{"formula": "Ta2Ni3", "sg": "P4/nmm", "xc": "OFR2", "remark": "doubtful: it includes the strain energy of another functional's geometry", "energy of formation [eV per atom]": -0.30}
{"formula": "Co4 Si5 Ta1", "sg": "P4/mmm, No. 123", "xc": "PET-OMat-S (machine-learned potential)", "energy of formation [eV per atom]": -0.35}
{"formula": "Bi2 Sn1 Zr3", "sg": "Cmcm, No. 63", "xc": "r2SCAN+SOC", "remark": "doubtful: it includes the strain energy of another functional's geometry", "energy of formation [eV per atom]": -0.42}
{"formula": "Al1 Co1 Cu1", "sg": "F-43m, No. 216", "xc": "PET-OMat-S (machine-learned potential)", "energy of formation [eV per atom]": 0.20}